cubic magnesium cobalt sulfide (MgCo2S4) (Fd-3m) | r²SCAN | electronic contribution to the dielectric constant from r2SCAN 10.70